Calculated properties

| crystal | space group | system | method | remark | result |
|---|---|---|---|---|---|
| gallium nitride (GaN) | - | Ge<sub>Ga</sub>–Mn<sub>Ga</sub>, most favourable atomic arrangement for each defect charge | HSE06 | not checked against measurements | V<sub>rel</sub> (q = 0) 2.9 Å3; strain derivative of the formation energy in charge state 0 under tensile biaxial strain in the (001) plane -62 meV/%; strain sensitivity of the defect formation energy under [100] uniaxial tensile stress, signed minimum over orientations (q = 0) -29 meV/%; highest slope of formation energy vs. tensile strain among defect orientations, uniaxial stress along [100], charge 0 -17 meV/% |
| initially bare monoclinic WO3(001), after adsorbing 2.8 HF per nm² | - | 1.08 nm² cell | r2SCAN+rVV10 | from a provisional projection | ⟨ICOHP⟩ of intact W–O back bonds, before modification, surface W sites taking up 1 added F -7.01 eV; back-bond strength as mean ICOHP after modification, intact W–O bonds of surface W bonded to 1 added F -7.02 eV |
| amorphous InGaZnO_x (In/Ga/Zn molar ratio 1/3/6) | - | O atom (bonded to 1 Ga and 3 Zn; 3.09 Å from the defect) at an O vacancy (charge +2; the missing O was bonded to 4 Zn; nearest metals Zn at 2.1 Å, Zn at 2.6 Å, Zn at 2.8 Å, Zn at 2.9 Å and Ga at 3.5 Å) | LAK on r2SCAN geometries | such values missed their lab check; a learned potential made the glass | NQCC C_Q for ¹⁷O 3.97 MHz |
| titanium silicide (TiSi<sub>2</sub>) | Fddd | chlorine displaced off-center from the titanium lattice site, axes labelled so that c > b > a | r²SCAN | not checked against measurements; a lower pair with a displaced host atom isn't counted; only metastable, as the same atoms are lower as a pair | E<sub>f</sub> − E<sub>f</sub>,min for Cl sites, Ti-rich limit bounded by zero native defect formation energy 5.18 eV; defect formation energy relative to the lowest-energy Cl site, with chemical potentials halfway between their extremes 2.43 eV |
| bare (010) surface of β-Ga<sub>2</sub>O<sub>3</sub> | - | reaction Ga(OiPr)2* + iPrOH(g) → Ga(OiPr)3* + H* (on O) at a top Ga atom (originally bonded to 3 O), 1.37 nm² slab cell | ωB97M-V//r2SCAN+rVV10 | not checked against measurements; a state may be metastable; the surface is metastable, as it has a lower form | reaction energy of the ligand's uptake -1.26 eV |
| Hf<sub>0.5</sub>Zr<sub>0.5</sub>O<sub>2</sub>, tetragonal, S.G. P42/nmc, cation sites 6.25% Sc and 6.25% P | - | zero stress, one Hf<sub>14</sub>Zr<sub>14</sub>Sc<sub>2</sub>P<sub>2</sub>O<sub>64</sub> special quasirandom structure (SQS) | LDA | not checked against measurements; the tetragonal cell is distorted, and is tetragonal only on average; the cell is held, and may deform if free | direction-averaged optical permittivity 5.17 |
| aqueous reaction HOOCCOOH + W(O)2(OH)(OW(O)2(OH)) → W(O)2(OH)(OC(O)(C(O)(OH))) + W(O)2(OH)2 | - | purely implicit solvation in pure water, undissociated molecules at 1 M | LC-ωPBE-D3(BJ)/SMD//B3LYP-D4 | checked against only a few measurements | free energy of reaction ΔG<sub>r</sub> (T = 25 °C) 35.2 kJ/mol |
| the reaction Ir(CH2CHCHCH2)(Cp)* → Ir(CH2CHCHCH2)* + (Cp)* on Ir(211) precovered with 1.6 (Cp) per nm² | - | 1.82 nm² cell | r2SCAN+rVV10//rev-vdW-DF2 | the same calculation in rev-vdW-DF2 missed its lab check on clean surfaces' barriers; the barrier may be too high, as the path starts above the reactants' lowest state; the clean surface was searched harder than the layer; DFT didn't follow the whole path; the clean surface's value is doubtful; it binds differently on the clean surface | transition-state energy relative to that on the clean surface, both referenced to the gas phase 2.32 eV |
| the aqueous cleavage of the Si-Ge bond of SiH-Ge at a corner of a ten-atom cage cut from silicon and capped with H, as on a (111) face, with Si elsewhere (a cluster model of SiGe) by F⁻ | - | 3 further explicit waters, etchant at 1 mol/L, associative path | ωB97M-V/SMD//B3LYP-D4 | this method missed its lab check; no saddle was found, so a constrained structure stands in for it | relative electronic energy of TS2 (Si-Ge scission, separated reactants as zero) 17.2 kJ/mol; electronic energy change from the separated reactants to the third transition state, in which a new Si–O bond is formed 21.3 kJ/mol |
| Al-terminated Ni<sub>2</sub>Al<sub>3</sub>(10-11) under thermal ALD of Ni<sub>2</sub>Al<sub>3</sub> with Ni(C3H5)(C5H5), Al(CH<sub>3</sub>)<sub>3</sub> and H<sub>2</sub> pulses in that sequence | - | doses: 10 Pa for 2 s then 100 Pa for 10 s then 100 Pa for 10 s, with 5 s purges | a mean-field microkinetic model on RPBE//rev-vdW-DF2 (worse than guessing on published processes) | this model missed its lab check; growth from the precursor alone may be false; the model has no sink for the precursor's carbon, so any that stays limits growth; no growth of Ni2Al3; that may be false, as this functional puts deposition too far uphill | net Al growth per cycle at 100 °C -0.0053 atoms/nm²; net Ni growth per cycle at 100 °C 0.00 atoms/nm² |
| α-quartz SiO<sub>2</sub> | P3<sub>2</sub>21 | Va<sub>Si</sub>–H<sub>i</sub>, total spin moment of 2 μB in the +1 charge state and 1 μB in the 0 charge state | HSE06 | such energies were too low in their lab check | vertical PL energy, conduction band electron captured by the defect at q = +1 1.22 eV; optical ionization energy (vertical) for hole detrapping from charge +1 6.60 eV |
| excess La atom in non-crystalline Cu<sub>50</sub>Zr<sub>50</sub> | - | inserted into the largest voids, then relaxed, average over sites | RPBE on r2SCAN geometries | the same calculation in r2SCAN missed its lab check; a learned potential made the glass; single hops understate the barrier to diffusion | minimum migration energy for one hop 1.34 eV |
| the reaction Rh(cod)(Cp)* + O* → Rh(Cp)* + cyclo[CH(O)CH2CH2CHCHCH2CH2CH]* on Rh(100) | - | cod: 1,5-cyclooctadiene | harmonic transition-state theory on RPBE//rev-vdW-DF2 | the path may rise further; the barrier may be too low, as DFT didn't follow the whole path; only an estimate, as no saddle converged | log10 of the forward rate coefficient in s⁻¹ per surface site at 200 °C, for unit coverages of the reactants -12.4; log10 of the forward rate coefficient in s⁻¹ per surface site at 300 °C, for unit coverages of the reactants -7.8; log10 of the forward rate coefficient in s⁻¹ per surface site at 400 °C, for unit coverages of the reactants -4.6; log10 of the reverse rate constant in s⁻¹ at 300 °C, per site at unit coverages -11.5 |
| Hf<sub>2</sub>Si<sub>2</sub>O<sub>5</sub>N<sub>2</sub> with an amorphous structure | - | one H2 molecule, site of lowest insertion energy in one supercell, nearest atom of the unperturbed glass 2.5 Å from its center, tightest contact H–O 2.47 Å | r2SCAN on r2SCAN+rVV10 geometries | not checked against measurements; a learned potential made the glass | energy of solution from the gas phase (negative if energetically favourable) 0.15 eV |
| molybdenum carbide (Mo<sub>2</sub>C) | Pbcn | vacancy-mediated Mn diffusion, substituting for Mo, with an Mo vacancy partner, cell setting a < c < b, rich conditions bounded by the elemental phases or by spontaneous vacancy formation, other compounds neglected | optB86b-vdW on r2SCAN geometries | the same calculation in r2SCAN missed its lab check; a lower path may be missing; diffusion in real samples may be far faster | activation energy of diffusion with equilibrium vacancies, Mo-rich 5.24 eV; activation energy of diffusion with equilibrium vacancies, C-rich 4.96 eV |
| reaction Hf(CH3NCH2)(N(CH3)2)2(Cp)* → Hf(N(CH3)2)2(Cp)* + CH3NCH2* on Hf/N-terminated HfN(100) | - | - | harmonic transition-state theory on RPBE//rev-vdW-DF2 | only an estimate, as no saddle converged | lg(k<sub>fwd</sub>/s⁻¹) at 200 °C -0.8; lg(k<sub>fwd</sub>/s⁻¹) at 300 °C 1.4; lg(k<sub>fwd</sub>/s⁻¹) at 400 °C 2.9; log10 of the reverse rate constant in s⁻¹ at 300 °C, per site at unit coverages -1.6 |